Calculated properties

the gas-phase dissociative electron attachment e⁻ + MgCp(vinyl) → MgCp + C2H3⁻ was studied in CCSD(T)//ωB97X-D3(BJ) (remark: not checked against measurements), where its thermochemical onset at 0 K equals 2.45 eV.
GaP (F-43m) at a substitutional Si doping level of 7.7×10²⁰ cm⁻³ (Ga-site dopant fraction x = 3.12%) (periodic array of neutral dopants, at the undoped r2SCAN lattice, no spin-orbit coupling) was studied in LAK on r2SCAN geometries (remark: the same calculation in HSE06 missed its lab check; the sampled k-points may miss some valleys), where its optical effective mass m*_opt of the dopant-free host with as many extra electrons and a uniform neutralizing background equals 0.443 m₀ and its unscreened plasma energy ħω_p of the undoped host at the same electron density in jellium equals 1.55 eV.